Computed values

[B2GP-PLYP-D3(BJ)//ωB97X-D3(BJ)] gas-phase ion-pair formation e⁻ + P(iPr)Cl2 → P(iPr)Cl⁺ + Cl⁻ + e⁻ (remark: not checked against measurements): 0 K thermochemical threshold energy = 7.80 eV
[LAK with a full core hole on r2SCAN geometries] amorphous oxide with a metal composition of In:Ga:Zn = 3:1:2, O atom (of a hydroxyl; neighbours In at 2.20 Å (which has 6 O), In at 2.23 Å (6 O), In at 2.27 Å (5 O); H at 0.999 Å; 1.0 Å from the defect) at interstitial H (charge +1; as a hydroxyl; nearest metals In at 2.6 Å, In at 2.6 Å, In at 2.7 Å, Ga at 2.8 Å and Ga at 2.9 Å), smeared by 1 eV, energy axis anchored to the peak position measured for ZnO (remark: such values missed their lab check; a learned potential made the glass): O K-edge absorption onset at a cross section of 0.25 Mb = 533.51 eV, O K-edge XAS centroid (528–548 eV) = 539.42 eV, energy position of peak 1 of 2 in the O K-edge X-ray absorption near-edge structure = 535.0 eV, energy of the 2nd of 2 peaks in the O K-edge XANES = 539.4 eV